amorphous phase of GeSe, reaction Ge-Se + HF → Ge-F + H-Se of one molecule with one Ge-Se bond, at one 2.37 Å bond picked as typical, with the attacked Ge bonded to 2 Se and 2 Ge, and the leaving Se to 2 Ge at an angle of 107° to the bond, at the transition state | r2SCAN+rVV10 (remark: a learned potential made the glass) | Bader atomic charge Q of the attacked germanium centre 0.69 e | Bader charge on the leaving Se atom -0.21 e | Bader charge of the molecule-derived F -0.81 e | net Bader charge on the transferring H -0.01 e
amorphous phase of GeSe2, reaction Ge-Se + HBr → Ge-Br + H-Se of one molecule with one Ge-Se bond, at one 2.36 Å bond picked as typical, with the attacked Ge bonded to 4 Se, and the leaving Se to 2 Ge at an angle of 102° to the bond, before the molecule comes | r2SCAN+rVV10 (remark: a learned potential made the glass) | Bader atomic charge Q of the attacked germanium centre 0.96 e | Bader charge on the leaving Se atom -0.49 e
amorphous phase of GeS2, reaction Ge-S + HBr → Ge-Br + H-S of one molecule with one Ge-S bond, at one 2.35 Å bond picked for a low transition state, with the attacked Ge bonded to 2 S, and the leaving S to 2 Ge at an angle of 83° to the bond, in the product | r2SCAN+rVV10 (remark: a learned potential made the glass) | Bader atomic charge Q of the attacked germanium centre 0.90 e | Bader charge on the leaving S atom -0.34 e | Bader charge of the molecule-derived Br -0.50 e | net Bader charge on the transferring H 0.02 e